DFT results

zincblende boron arsenide, Ni incorporated on the B sublattice (NiB), charge -1, 2 unpaired electrons, no free-carrier scattering, 1e20 defects/cm³, 300 K, relaxation-time approximation; r2SCAN + T-matrix and Boltzmann transport (remark: this method missed its lab check on dopants that give free carriers; leaves out scattering by the defect's spin or reorientation); 50% accumulation frequency of the lattice thermal conductivity 5.3 THz; phonon MFP Λ at κ_cum/κL = 50% 80 nm
zinc-blende GaAs [F-43m], interstitial B, charge +1, no free-carrier scattering, 1e20 defects/cm³, 300 K, relaxation-time approximation; HSE06 (partly with r2SCAN force constants) + T-matrix and Boltzmann transport (remark: the same calculation in r2SCAN missed its lab check on dopants that give free carriers; the defect's scattering is probably a little low; from a small supercell, whose images affect the defect strongly); 50% accumulation frequency of the lattice thermal conductivity 1.3 THz; phonon MFP Λ at κ_cum/κL = 50% 330 nm
zincblende silicon carbide, Al incorporated on the C sublattice (AlC), charge +1, 2 unpaired electrons, no free-carrier scattering, 1e20 defects/cm³, 300 K, relaxation-time approximation; PBEsol (partly with r2SCAN force constants) + T-matrix and Boltzmann transport (remark: the same calculation in r2SCAN missed its lab check on dopants that give free carriers; the defect's scattering is probably a little low; leaves out scattering by the defect's spin or reorientation; may not be converged in the phonon mesh; rough, as its electronic state depends on the k-points; sensitive to a small gap between the defect's levels); 50% accumulation frequency of the lattice thermal conductivity 1.8 THz; phonon MFP Λ at κ_cum/κL = 50% 2300 nm
cubic boron phosphide, O incorporated on the P sublattice (OP), neutral, 1 unpaired electron, 1e20 defects/cm³, 300 K, relaxation-time approximation; PBEsol (partly with r2SCAN force constants) + T-matrix and Boltzmann transport (remark: the same calculation in r2SCAN missed its lab check; leaves out scattering by the defect's spin or reorientation; from a small supercell, whose images affect the defect strongly); 50% accumulation frequency of the lattice thermal conductivity 3.9 THz; phonon MFP Λ at κ_cum/κL = 50% 670 nm
wurtzite BeO [P63mc], vacancy on O's site, neutral, 1e20 defects/cm³, 300 K, relaxation-time approximation; PBEsol (partly with r2SCAN force constants) + T-matrix and Boltzmann transport (remark: the same calculation in r2SCAN missed its lab check; a lower structure may have been missed; this charge state may not be the stable one); 50% accumulation frequency of the lattice thermal conductivity 7.9 THz; phonon MFP Λ at κ_cum/κL = 50% 72 nm
C [Fd-3m], Be on C's site, charge -2, no free-carrier scattering, 1e20 defects/cm³, 300 K, relaxation-time approximation; HSE06 (partly with r2SCAN force constants) + T-matrix and Boltzmann transport (remark: the same calculation in r2SCAN missed its lab check on dopants that give free carriers; from a small supercell, whose images affect the defect strongly); 50% accumulation frequency of the lattice thermal conductivity 8.9 THz; phonon MFP Λ at κ_cum/κL = 50% 960 nm
wurtzite ZnO [P63mc], La on Zn's site, charge +1, no free-carrier scattering, 1e20 defects/cm³, 300 K, relaxation-time approximation; PBEsol (partly with r2SCAN force constants) + T-matrix and Boltzmann transport (remark: the same calculation in r2SCAN missed its lab check on dopants that give free carriers; the defect's scattering is probably a little low); 50% accumulation frequency of the lattice thermal conductivity 2.6 THz; phonon MFP Λ at κ_cum/κL = 50% 40 nm
α-gallium oxide [R3̄c], Hf incorporated on the Ga sublattice (HfGa), charge +1, no free-carrier scattering, 1e20 defects/cm³, 300 K, relaxation-time approximation; r2SCAN + T-matrix and Boltzmann transport (remark: this method missed its lab check on dopants that give free carriers; the defect's scattering is probably a little low); 50% accumulation frequency of the lattice thermal conductivity 2.4 THz; phonon MFP Λ at κ_cum/κL = 50% 57 nm